{"compound": "Ir2Pt", "space_group": "Immm, no. 71", "method": "r2SCAN", "bulk modulus B0 [GPa]": 340}
{"compound": "InSb2O4Br", "space_group": "P4/mmm, no. 123", "method": "PBEsol", "bulk modulus B0 [GPa]": 83}
{"compound": "ordered Zn2Si0.5Ge0.5O4", "space_group": "F-43m, no. 216", "method": "MACE-MPA-0 (machine-learned potential)", "bulk modulus B0 [GPa]": 169}
{"compound": "Sc2TiN2", "space_group": "R-3m, no. 166", "method": "PET-MAD-S 1.6 (machine-learned potential)", "bulk modulus B0 [GPa]": 129}